First-principles data

When Sn_{Ga}–Va_{Zn} in InGaZnO4 (space group P2/m, monoclinic) (Ga and Zn ordered in rows, charge 0, spin 1/2, about C1 symmetry, nucleus: In with 6 O at 2.13 to 2.22 Å, 2.22 Å from the atom with the most spin, the lower in isotropic coupling's size of 2 such) is calculated with PBEsol on HSE06 geometries (remark: this charge is never the stable one), the NQCC of ¹¹⁵In is 186 MHz and the spin-up minus spin-down electron count in the atom's Voronoi cell is -0.003 electrons.